* single Sb adatom at a close-packed step on vicinal Mo(110): transition-state theory on RPBE with r²SCAN+rVV10's prefactor (remark: the same calculation in r2SCAN+rVV10 missed its lab check on barriers; the prefactor is assumed, and may be tenfold off) rate per path of descending the step by exchange (25 °C) 9.3e-05 s⁻¹, rate per path of descending the step by exchange (100 °C) 0.18 s⁻¹, rate per path of descending the step by exchange (250 °C) 960 s⁻¹, rate per path of descending the step by exchange (400 °C) 110000 s⁻¹
* the reaction Ru(C6H6)(chd)* → Ru(chd)* + C6H6* on Ru(0001) precovered with 7.5 NH per nm², 1.59 nm² cell, chd: 1,3-cyclohexadiene: RPBE//rev-vdW-DF2 (remark: the path may rise further; only an estimate, as no saddle converged; the reactant is unbound in this method, so this means little) activation barrier from the adsorbed reactant 2.03 eV